compound & symmetry & system & theory & remark & D(E) averaged from about 0.4 eV below to about 0.4 eV above E_F [states/eV per atom] \\
\hline
WRuSi & P31m & neutral W-on-Si antisite (3-fold site), 27-atom cell & BLYP & doubtful: the average over energy may be far from the value at the Fermi level itself, and can even change the other way & 0.793 \\
AuAg₉In₂ & Cmmm & - & rSCAN & - & 0.277 \\